Computed values

* amorphous Al2O3 with 7.2×10¹⁴ OH/cm², inhibitor layer of butylamine (bound by BuNH2 + OH* → C4H10N* + H2O), 1.11 nm² cell: optB88-vdW//r2SCAN+rVV10 (remark: r2SCAN+rVV10 missed its lab check on layers' densities and losses; one patch of a glass that a learned potential made; some protons have moved; the slab has a lower form) reaction energy per added molecule from 0 to 0.9 per nm² -0.12 eV, reaction energy per added molecule from 0.9 to 1.8 per nm² -0.44 eV, reaction energy per added molecule from 1.8 to 2.7 per nm² 0.13 eV
* free-standing (011) slab of polar orthorhombic (Pca21) Hf0.5Zr0.5O2 with 8 cation layers, polar axis c, Hf and Zr in alternate planes, with 1 HF taken up on each face per 37 Å² cell: PBEsol on r2SCAN+rVV10 geometries (remark: not checked against measurements) bulk energy difference ΔE, parent phase minus monoclinic (P21/c) phase 55.2 meV per cation